First-principles data

DFT-LDA run on BaTiO₃ in the perovskite structure with 2 La and 2 Ga substituting for Ba and Ti, respectively, per 8 f.u., one quasi-random cell, stress-free, space group Cm, pseudocubic axes a ≤ b ≤ c (remark: not checked against measurements; includes local shifts around the defects) finished: mean polar off-centring of titanium along the a axis = 0.016 Å, average polar displacement of Ti along b = 0.039 Å, mean polar off-centring of titanium along the c axis = 0.039 Å
r²SCAN+rVV10 run on anatase TiO2 with 1 V for Ti and 1 N for O in 16 formula units, lowest arrangement found, stress-free, space group Pm, the ideal anatase cell's axes a ≤ b (remark: not checked against measurements; includes local shifts around the defects) finished: mean polar off-centring of titanium along the a axis = 0.000 Å, average polar displacement of Ti along b = 0.003 Å, mean polar off-centring of titanium along the c axis = 0.004 Å, polarization P from ionic displacements and formal charges = 4.8 μC/cm2
DFT-LDA run on perovskite SrTiO3 with 4 Ba for Sr and 4 Hf for Ti in 8 formula units, one quasi-random cell, stress-free, space group Cc, pseudocubic axes a ≤ b ≤ c (remark: not checked against measurements; omits the quantum motion that keeps real SrTiO3 non-polar; includes local shifts around the defects) finished: mean polar off-centring of titanium along the a axis = 0.059 Å, average polar displacement of Ti along b = 0.088 Å, mean polar off-centring of titanium along the c axis = 0.088 Å
r²SCAN+rVV10 run on perovskite CaTiO₃ supercell of 8 formula units with 1 Ca replaced by La and another 1 by Li, lowest arrangement found, stress-free, space group Pm, pseudocubic axes a ≤ b ≤ c (remark: not checked against measurements; the perovskite cell's tilts and polarity may come from its cation order; includes local shifts around the defects) finished: mean polar off-centring of titanium along the a axis = 0.000 Å, average polar displacement of Ti along b = 0.041 Å, mean polar off-centring of titanium along the c axis = 0.098 Å
GGA-PBEsol run on TiO₂ (anatase, 16 f.u.) with Dy on 1 of the Ti sites and 1 H in interstitial positions, lowest arrangement found, stress-free, space group Pm, the ideal anatase cell's axes a ≤ b (remark: not checked against measurements; functionals disagree on whether it's polar; includes local shifts around the defects) finished: mean polar off-centring of titanium along the a axis = 0.000 Å, average polar displacement of Ti along b = 0.003 Å, mean polar off-centring of titanium along the c axis = 0.003 Å, polarization P from ionic displacements and formal charges = 0.8 μC/cm2
r²SCAN+rVV10 run on perovskite BaTiO₃ supercell of 8 formula units with 1 Ba replaced by La and another 1 by Na, lowest arrangement found, stress-free, space group Cm, pseudocubic axes a ≤ b ≤ c (remark: not checked against measurements; includes local shifts around the defects) finished: mean polar off-centring of titanium along the a axis = 0.067 Å, average polar displacement of Ti along b = 0.100 Å, mean polar off-centring of titanium along the c axis = 0.100 Å
DFT-LDA run on coherent, periodic (001) multilayer of perovskite-phase BaTiO₃ and BaSnO₃, 2 and 2 cation planes in turn, stress-free, space group Amm2, pseudocubic axes a ≤ b (remark: not checked against measurements; its symmetry isn't settled) finished: mean polar off-centring of titanium along the a axis = 0.126 Å, average polar displacement of Ti along b = 0.126 Å, mean polar off-centring of titanium along the c axis = 0.000 Å, polarization P from ionic displacements and formal charges = 13.3 μC/cm2
r²SCAN+rVV10 run on BaTiO₃ in the perovskite structure with 2 Bi and 2 Sc substituting for Ba and Ti, respectively, per 8 f.u., one quasi-random cell, stress-free, space group Cm, pseudocubic axes a ≤ b ≤ c (remark: not checked against measurements; includes local shifts around the defects) finished: mean polar off-centring of titanium along the a axis = 0.010 Å, average polar displacement of Ti along b = 0.010 Å, mean polar off-centring of titanium along the c axis = 0.259 Å